First-principles data

Ba6Ag5In [Immm] / DFT (r2SCAN) / field gradient Vzz (In) 2.17 ×10²¹ V/m² / field gradient's asymmetry (In) 0.14 / quadrupole coupling size (In) 40.5 MHz / highest NQR line (In) 6.73 MHz
CaLaPd5As2 [P4/mmm] / DFT (r2SCAN) / field gradient Vzz (Ca) 0.82 ×10²¹ V/m² / field gradient's asymmetry (Ca) 0.00 / quadrupole coupling size (Ca) 0.807 MHz / highest NQR line (Ca) 0.173 MHz / field gradient Vzz (La) -4.95 ×10²¹ V/m² / field gradient's asymmetry (La) 0.00
Li3Cu4NiO8 [C2/m] / r2SCAN+U / field gradient Vzz (Ni) -4.20 ×10²¹ V/m² / field gradient's asymmetry (Ni) 0.19 / quadrupole coupling size (Ni) 16.5 MHz / highest NQR line (Ni) 8.28 MHz
CaLaGa3OS6 [P21] / DFT (r2SCAN) / field gradient Vzz (Ca) 1.45 ×10²¹ V/m² / field gradient's asymmetry (Ca) 0.14 / quadrupole coupling size (Ca) 1.43 MHz / highest NQR line (Ca) 0.306 MHz / field gradient Vzz (La) 8.20 ×10²¹ V/m² / field gradient's asymmetry (La) 0.95
Ba5ZnIn2 [Pbam] / DFT (r2SCAN) / field gradient Vzz (Zn) 5.68 ×10²¹ V/m² / field gradient's asymmetry (Zn) 0.89 / quadrupole coupling size (Zn) 16.8 MHz / highest NQR line (Zn) 4.52 MHz / field gradient Vzz (In) -7.42 ×10²¹ V/m² / field gradient's asymmetry (In) 0.89
Ba5Re3O15Cl [P63cm] / DFT (r2SCAN) / field gradient Vzz (Re) 44.0 ×10²¹ V/m² / field gradient's asymmetry (Re) 0.00 / quadrupole coupling size (Re) 2065 MHz / highest NQR line (Re) 619 MHz / field gradient Vzz (Cl) 0.08 ×10²¹ V/m² / field gradient's asymmetry (Cl) 0.00
CaBiCr2O6 [Pmn21] / r2SCAN+U / field gradient Vzz (Ca) -2.34 ×10²¹ V/m² / field gradient's asymmetry (Ca) 0.12 / quadrupole coupling size (Ca) 2.31 MHz / highest NQR line (Ca) 0.494 MHz / field gradient Vzz (Bi) -14.1 ×10²¹ V/m² / field gradient's asymmetry (Bi) 0.20
TiSnF6 [C2/c] / DFT (r2SCAN) / field gradient Vzz (Ti) -5.29 ×10²¹ V/m² / field gradient's asymmetry (Ti) 0.61 / quadrupole coupling size (Ti) 31.6 MHz / highest NQR line (Ti) 6.51 MHz / field gradient Vzz (Sn) -11.9 ×10²¹ V/m² / field gradient's asymmetry (Sn) 0.10
BiCdO2Br [P21/m] / r2SCAN+rVV10 / field gradient Vzz (Br) 14.4 ×10²¹ V/m² / field gradient's asymmetry (Br) 0.10 / quadrupole coupling size (Br) 107 MHz / highest NQR line (Br) 53.8 MHz
Sr2Rh3IrSn4 [P-4m2] / DFT (r2SCAN) / field gradient Vzz (Sr) 1.35 ×10²¹ V/m² / field gradient's asymmetry (Sr) 0.51 / quadrupole coupling size (Sr) 9.99 MHz / highest NQR line (Sr) 1.63 MHz
NaCe2Br6 [P-31m] / r2SCAN+U / field gradient Vzz (Na) 0.084 ×10²¹ V/m² / field gradient's asymmetry (Na) 0.84 / quadrupole coupling size (Na) 0.210 MHz / highest NQR line (Na) 0.117 MHz / field gradient Vzz (Br) -9.03 ×10²¹ V/m² / field gradient's asymmetry (Br) 0.34
BaZr(BO3)2 (barium zirconium borate) [R-3] / DFT (r2SCAN) / field gradient Vzz (O) -5.38 ×10²¹ V/m² / field gradient's asymmetry (O) 0.93 / quadrupole coupling size (O) 3.33 MHz / highest NQR line (O) 0.892 MHz